At the hybrid DFT (HSE06) level, O_i near the a-Al₂O₃/a-InGaZn₄O₇ interface (0.6 Å into the amorphous InGaZn4O7 from interface 2, bonded to 1 In + 1 O + 1 Zn at charge 0, bonded to 1 Al + 2 In + 1 Zn at charge -2) (remark: one site in one model; the glass itself may hold the carrier; not converged with the cell's size; this method missed its lab check) shows a (0/-2) charge transition level above the VBM of amorphous InGaZn₄O₇ of 1.62 eV, an E_C − E_t (0/-2, a-InGaZn₄O₇) of 0.86 eV, a (0/-2) charge transition level above the VBM of amorphous Al₂O₃ of 1.74 eV and an E_C − E_t (0/-2, a-Al₂O₃) of 3.70 eV.
At the TASK level, oxygen vacancy near the a-HfO₂/a-InGaZn₄O₇ interface (0.9 Å into the amorphous InGaZn4O7 from interface 2) (remark: one site in one model; the same calculation in HSE06 missed its lab check) shows a (+1/0) charge transition level above the VBM of amorphous InGaZn₄O₇ of 1.03 eV.